Computed values

We ran r2SCAN+rVV10 on the reaction RuCp2 → C10H9Ru* + H* (by C-H scission; RuCp2 = bis(cyclopentadienyl)ruthenium) at a full inhibitor layer of acetylacetone (enol) (bound by Hacac → C5H7O2* + ½ H2; 2.5 per nm²) on clean (0001) surface of ruthenium (1.57 nm² cell) (remark: the inhibitors move aside, over an unknown barrier) and found that its reacting C-H distance at the transition state is 1.58 Å, its reacting H-Ru distance at the transition state is 2.10 Å and its reacting C-Ru distance at the transition state is 2.14 Å.